compound  functional  Hirshfeld charge on the Si in the product [e]  Hirshfeld charge on the Ge in the product [e]
gas-phase insertion Si(CH3)3(N(CH3)2) + GeH2 → CH3GeH2Si(CH3)2N(CH3)CH3  ωB97X-D3(BJ)  0.32  0.18